VFeNi6 (space group Cmmm) by DFT-PBE => density of electronic states g(E) within roughly 0.4 eV on either side of the Fermi level 0.894 states/eV per atom, spin polarisation in the vicinity of the Fermi level -29.90 %, largest local magnetic moment (spin contribution) 3.012 μ_B
trigonal Au-Co-Sn compound Au4Co5Sn3 (space group P3m1) by PW91 => density of electronic states g(E) within roughly 0.4 eV on either side of the Fermi level 1.032 states/eV per atom, spin polarisation in the vicinity of the Fermi level -59.84 %, largest local magnetic moment (spin contribution) 1.637 μ_B